Within HSE06, Mn4Pt2CuAg (space group C222) ((001) biaxial strain, ε_∥ = +3%, ε_⊥ = 0) is found to have an electronic density of states near the Fermi level (within about 0.2 eV) of 0.300 states/eV per atom, a spin polarization near E_F of -1.18 % and a maximum local spin moment of 4.377 μB. CaNbS3 (space group Pm-3m) (with the lattice vectors of SrNbS3) was studied in r2SCAN+SOC, where its electronic density of states near the Fermi level (within about 0.2 eV) equals 0.282 states/eV per atom. W2IrAg (space group Pmm2) (at a pressure of 4 GPa) was studied in rev-vdW-DF2, where its electronic density of states near the Fermi level (within about 0.2 eV) equals 0.664 states/eV per atom and its Fermi velocity averaged over the Fermi surface equals 3.967 10⁵ m/s. CsHgZnSe2 (space group Cmme) was studied in HSE06, where its electronic density of states near the Fermi level (within about 0.2 eV) equals 0.565 states/eV per atom. Within r2SCAN-L, selenium (Se) (space group Pm-3m) (at a pressure of 1.5 GPa) is found to have an electronic density of states near the Fermi level (within about 0.2 eV) of 0.509 states/eV per atom and a Fermi velocity averaged over the Fermi surface of 15.55 10⁵ m/s. Within LDA, YCuC (space group P42/mmc) is found to have an electronic density of states near the Fermi level (within about 0.2 eV) of 0.307 states/eV per atom. Within LAK, Zr4CN (space group Cmmm) is found to have an electronic density of states near the Fermi level (within about 0.2 eV) of 0.517 states/eV per atom. AlB4NP4 (space group R3m) was studied in r2SCAN, where its electronic density of states near the Fermi level (within about 0.2 eV) equals 0.132 states/eV per atom.